DFT results

Nb1 O4 Sc1 (I4$_1$/a, #88) by DFT-PBEsol => ΔH$_f$ -3.17 eV per atom
Be2Ge2PSb3 (C2) by MACE-MPA-0+D3(BJ) (machine-learned potential) => ΔH$_f$ 0.04 eV per atom